Computed values

zinc-blende CdTe (space group F-43m) by Boltzmann equation in r²SCAN+rVV10 => share of the lattice thermal conductivity that is tunnelling between modes at 300 K by the Boltzmann equation in r2SCAN 1.59 %, ratio of the best direction's lattice thermal conductivity to the worst's at 300 K by the Boltzmann equation in r2SCAN 1.00, lattice thermal conductivity in its worst direction at 300 K by the Boltzmann equation in r2SCAN 5.60 W/(m K), mean width of the phonons, as a share of their frequency, at 300 K by the Boltzmann equation in r2SCAN 2.70 %, mean lattice thermal conductivity in r2SCAN with dispersion forces at 300 K 5.6 W/(m K) [observed: thermal conductivity = 6.28 W/(m K) (lattice part)]